DFT results

Hf3Mo2CrN6 (P3m1); r2SCAN meta-GGA (remark: not the ground state); magnetization M: 0.20 μ_B/atom
L10 PtFe (P4/mmm); GGA-PBE; lattice parameter a: 3.216 angstrom; c-axis lattice parameter: 2.742 angstrom; mass density: 14.69 g/cm³; mean NN distance: 2.655 angstrom [measured: a = 2.719, c = 3.722 Å (ordered FePt, small tetragonal cell); PtFe (tetraferroplatinum, P4/mmm): density 15.07 g/cm³]
intermetallic GaSn (#194); DFT-LDA; density of electronic states g(E) within roughly 0.2 eV on either side of the Fermi level: 0.407 states/eV per atom; mean Fermi velocity ⟨v_F⟩: 11.25 10⁵ m/s
ordered Cd0.5Zn0.5Sn2O5 (#38), biaxially strained by -2% in the (010) plane; GGA-PBEsol; energy difference ΔE with respect to the unstrained lattice: 8.728 meV/atom; mean in-plane stress σ_∥ (positive = tensile): -4.871 GPa
SrTi2ZrO6 (R32); r2SCAN meta-GGA; magnetization M: 0.20 μ_B/atom
Li2ScTaS4 (lithium scandium tantalum sulfide) (#10); optB88-vdW; computed electronic band gap: 0.00 eV
ordered SrZr0.5Ti0.5O3 (#87), biaxially strained by +1.5% in the (100) plane; GGA-PBEsol; computed electronic band gap: 2.57 eV
ordered KTa0.5Nb0.5O3 (#123), at 8 GPa; GGA-PBEsol; lowest optical-branch frequency at the BZ center (negative for an imaginary mode): -101.8 cm-1; direction-averaged optical dielectric constant: 5.884